compound & space group & case & functional & (+/−) defect level above the top of the valence band [eV] & (+/−) defect level below the bottom of the conduction band [eV] \\
\hline
Be2TeS & I-42d & interstitial H & hybrid DFT (HSE06) & 1.28 & 1.71 \\